Computed values

| formula | symmetry | case | functional | remark | result |
|---|---|---|---|---|---|
| monoclinic HgPb$_2$I$_3$Cl | Cm | - | HISS | - | volume 51.5 Å³ per atom |
| hexagonal Ti$_3$Ir$_2$PtAl$_3$ | P$\bar{6}$2m | - | SevenNet-l3i5 (machine-learned potential) | - | formation energy -0.93 eV per atom |
| hexagonal SrF$_2$ | P$\bar{6}$2m | on the lattice of BaF2 | r2SCAN meta-GGA | - | theoretical band gap 6.68 eV |
| tetragonal Mg$_2$Pt | I4/mcm | - | N12-SX | - | theoretical band gap 0.00 eV |
| BaAg2SiSe4 | I-42m | +0.5% biaxial strain in the (001) plane | HSE06 hybrid DFT | - | strain normal to the (001) plane -0.715 % |
| SiGeS2Se2 | C2/m | - | r²SCAN+D3(BJ) | - | theoretical band gap 0.00 eV |
| orthorhombic CdCu$_2$O$_3$ | Pmmn | - | optB88-vdW | - | density of states within about 0.4 eV of the Fermi level 0.316 states/eV per atom |
| CaCoCu₂ intermetallic | No. 160 | - | HSE06 hybrid DFT | - | formation energy 0.00 eV per atom |
| tetragonal Nb$_6$WZn | I4/mmm | - | PET-OMat-S (machine-learned potential) | - | shear modulus (Hill average) 29.96 GPa; Young's modulus (Hill average) 84.87 GPa; elastic constant C11 223.7 GPa; elastic constant C12 146.3 GPa; elastic constant C13 140.4 GPa; elastic constant C33 221.0 GPa |
| hexagonal CuGeNS | P6$_3$mc | - | r2SCAN meta-GGA | - | formation energy 0.67 eV per atom |
| monoclinic CuAgCdGeS$_2$Te$_2$ | C2 | on the lattice of CuAgCdSiS2Te2 | evGW0@r²SCAN | - | theoretical smallest direct gap 0.610 eV |
| trigonal MgSc$_2$GeO$_6$ | P$\bar{3}$m1 | +0.8% biaxial strain in the (0001) plane | LDA+SOC | without LO-TO splitting | highest zone-center phonon frequency 802 cm⁻¹ |